Calculated properties

IrAl in Pm-3m, randomly placed interstitial N atoms, 2.8 per 100 lattice sites, begun on the site that a learned potential chose by PBEsol (remark: the interstitials may not be on their most stable site; many interstitials left their starting site) => shortest N–N distance 2.49 Å, minimum N–Al nearest-neighbor distance 1.83 Å, minimum N–Ir nearest-neighbor distance 1.97 Å, shortest Al–Al distance 2.78 Å, minimum Al–Ir nearest-neighbor distance 2.38 Å, shortest Ir–Ir distance 2.71 Å